Computed values

| Crystal | Space group | Method | Hyperbolic bandwidth [eV] | Average imaginary part of the interband relative permittivity (800–2500 nm) |
|---|---|---|---|---|
| orthorhombic Sc2Mg3Hf2 | Cmmm | r2SCAN | 0.00 | 47 |